Computed values

At the PBE0-D3(BJ)/SMD//B3LYP-D4 level, the aqueous cleavage of the Si-C bond of Si(OH)3-CH=CH2 (a cluster model of a low-k film, as made or after a plasma) by water (3 additional explicit water molecules, pure water, direct pathway without an adduct) (remark: this method missed its lab check; a lower path may exist) shows a ΔG‡(25 °C, largest rise from reactants or any earlier minimum) of 159.1 kJ/mol and a base-10 logarithm of the per-bond Eyring rate (s⁻¹) in neat water at 25 °C of -15.1.